| compound | symmetry | case | theory | remark | result |
|---|---|---|---|---|---|
| monoclinic hafnia | No. 14 | lithium–scandium complex (Liᵢ–Sc_Hf), charge +1, spin 1/2, about C1 symmetry, nucleus: O with 3 Hf at 2.04 to 2.16 Å, 2.73 Å from the atom with the most spin | PBEsol on HSE06 geometries | the sign means little, as η is near 1 | quadrupole coupling eQVzz/h of ¹⁷O 1.10 MHz |
| Ti–O bond cleavage in Ti(OH)₃-OTi(OH)₃ (a cluster model of TiO₂) by F⁻ in aqueous solution | - | 1 extra explicit water, etchant concentration 1 mol dm⁻³, route on which the metal binds the new group first | r2SCAN-D4/SMD//B3LYP-D4 | this method missed its lab check; the metal has fewer neighbors than in many solids, so may react far more easily than its film; the metal may hold too few waters; with so few waters the barrier may be far off; ωB97M-V's barriers on metals are below measured ones; forms with a further bridge, which can be much lower, were left out | Gibbs energy barrier at 25 °C (largest rise from the reactants or any minimum reached first) 41.9 kJ/mol; log10 of the Eyring rate per bond in s⁻¹ (25 °C, 1 mol/L of etchant) 5.4 |
| Dy2O3 | Ia-3 | N on O's site | DD-RSH-CAM | the host's gap may be too wide; this method missed its lab check; 4f levels left out | transition level above valence band (+4/+2) 2.23 eV; transition level below conduction band (+4/+2) 4.50 eV |
| polar orthorhombic (Pca21) HfO2 with Y on 6.25% of the cation sites and Ta on 6.25% of the cation sites | - | clamped to the polar phase's (001) plane at 0% biaxial strain, in its own lowest orientation, one quasi-random Hf28Y2Ta2O64 cell | HSE06 on r2SCAN+rVV10 geometries | not checked against measurements | computed band gap (counting any defect levels) 5.4 eV |
| polar orthorhombic (Pca21) ZrO2 with Y on 12.5% of the cation sites and W on 6.25% of the cation sites | - | stress-free, one quasi-random Zr26Y4W2O64 cell, uniform polarization reversal with the polar and spacer layers swapping roles | r2SCAN+rVV10 | this method missed its lab check; real films switch at far lower fields | intrinsic coercive field from the path's steepest slope (forward) 7.9 MV/cm; intrinsic coercive field from the path's steepest slope (backward) 7.7 MV/cm |
| amorphous Al3O3N | - | reaction Al-N + H2 → Al-H + H-N of one molecule with one Al-N bond, at one 1.92 Å bond picked for a low transition state, with the attacked Al bonded to 1 O and 3 N, and the leaving N to 4 Al at angles of 101°, 106° and 133° to the bond | rev-vdW-DF2 on r2SCAN+rVV10 geometries | not checked against measurements; a learned potential made the glass; the search is unsure in glasses with a metal | energy of the molecule beside the bond before it reacts (relative to the free gas and the empty glass) 0.73 eV |
| amorphous In2O3 | - | O atom (of a hydroxyl; neighbours In at 2.10 Å (which has 5 O), In at 2.27 Å (6 O); H at 0.981 Å; 0.98 Å from the defect) at interstitial H (charge +1; as a hydroxyl; nearest metals In at 2.6 Å, In at 2.6 Å, In at 2.6 Å, In at 2.7 Å and In at 2.8 Å), 1 eV broadening, energy scale calibrated to ZnO's measured peak | r2SCAN with half a core hole | not checked against measurements; a learned potential made the glass | peak cross-section of the O K-edge absorption (1st of 4 peaks) 0.59 Mb; peak cross-section of the O K-edge absorption (2nd of 4 peaks) 1.16 Mb; peak cross-section of the O K-edge absorption (3rd of 4 peaks) 1.06 Mb; peak cross-section of the O K-edge absorption (4th of 4 peaks) 0.43 Mb |
| hydroxylated (110) face of rutile SnO₂ with 4.7 terminal OH and 4.7 bridging OH per nm² | - | reaction O-In(acac)2* + H2O → O-In(OH)(acac)* + Hacac (co-reactant's ligand exchange; following O-H* + In(acac)3 → O-In(acac)2* + Hacac; the grafted In is bonded to one O and one OH of the surface), in-plane supercell area 1.29 nm² | r2SCAN+rVV10 | other bonds change too; sensitive to the slab's thickness | zero-point correction to the reaction energy (from the separated reactants to the separated products) 0.14 eV |
| reaction of W(NH₂)₃Cl₂ with NH₃ to form W(NH₂)₄Cl and HCl in the gas phase | - | - | transition-state theory with Eckart tunneling on ωB97M-V//ωB97X-D3(BJ) | this method missed its lab check on rates; strong spin-orbit coupling is left out | log10 of the reaction probability per collision (100 °C, high-pressure limit) -8.7; log10 of the reaction probability per collision (200 °C, high-pressure limit) -7.8; log10 of the reaction probability per collision (300 °C, high-pressure limit) -7.2; log10 of the reaction probability per collision (400 °C, high-pressure limit) -6.7 |
| monoclinic P21/c HfO₂ co-doped with Y (12.5%) and Mo (6.25%) on the cation sublattice | - | zero stress, one Hf₂₆Y₄Mo₂O₆₄ special quasirandom structure (SQS) | r2SCAN+rVV10 | - | effective coordination number of Y 6.7; mean bond length of Y 2.250 Å; effective coordination number of Hf 6.6; mean bond length of Hf 2.126 Å; effective coordination number of Mo 5.9; mean bond length of Mo 1.955 Å |
| Ge(100)-(2×1), with one SH and one H on each dimer, and every SH on the same side of the row | - | etch step (*Ge)2(*GeH)Ge(SH) + HCl(g) → (*Ge)2(*GeH)GeCl + H2S(g) (HCl replacing SH), at the Ge that starts bonded to S at 2.27, Ge at 2.45, Ge at 2.46 and Ge at 2.51 Å, whose 2.27 Å bond breaks, 1.28 nm² cell | r2SCAN+rVV10 | this method missed its lab check on barriers | activation barrier (from the adsorbed state) 0.81 eV; transition-state energy (relative to the separated reactants) 0.42 eV; reverse barrier (from the adsorbed products) 0.81 eV |
| reaction Cu(P(CH3)3)(acac)* → Cu(P(CH3)3)* + acac* on Al-terminated θ-CuAl2(001) precovered with 5.5 CH3 per nm² | - | 1.83 nm² cell, acac: acetylacetonate | RPBE//rev-vdW-DF2 | the surface itself rearranges; the layer rearranges into a higher form than its reference, and a lower one may exist; it may split as it lands; only an estimate, as no saddle converged; the reactant is unbound in this method, so this means little | activation barrier from the adsorbed reactant 0.14 eV |
| monoclinic ZrO₂, space group P21/c, doped with terbium (18.8% of cation sites) and containing 4.69% compensating oxygen vacancies | - | zero stress, one Zr₂₆Tb₆O₆₁ special quasirandom structure (SQS) | LDA | not checked against measurements | shortest edge of the pseudocubic cell 5.163 Å; middle edge of the pseudocubic cell 5.193 Å; longest edge of the pseudocubic cell 5.288 Å |
| polar orthorhombic (Pca21) ZrO₂ with Eu on 12.5% of the cation sites and compensating vacancies on 3.12% of the O sites | - | zero stress, one Zr₂₈Eu₄O₆₂ special quasirandom structure (SQS) | LDA | not checked against measurements; a more distorted form of the stress-free polar phase is lower | lattice constant a 5.229 Å; lattice constant b 5.068 Å; lattice constant c 5.120 Å |
| alpha-Al2O3 | R-3c | C on O's site next to C on O's site, in its lowest form at each charge | DD-r2SCAN | the supercell may bias an open shell's anisotropy; not checked against measurements | slope of the formation energy with tensile biaxial strain in the (001) plane (charge 0) -319 meV/%; slope of the formation energy with tensile strain under uniaxial stress along [100] (charge 0, minimum over orientations) -146 meV/%; slope of the formation energy with tensile strain under uniaxial stress along [100] (charge 0, maximum over orientations) -70 meV/% |
| cubic yttria | No. 206 | silicon–calcium complex (Si_Y–Ca_Y), charge 0, on the Y site with 6 O at 2.25 to 2.33 Å, atom: Ca with 6 O at 2.26 to 2.78 Å, part of the defect | r²SCAN | - | Bader charge of Ca (ground state) 1.57 e |